gaseous Hmmp⁺, doublet, cation of: 1-methoxy-2-methyl-2-propanol by ωB97X-D3(BJ) => zero-point energy 4.580 eV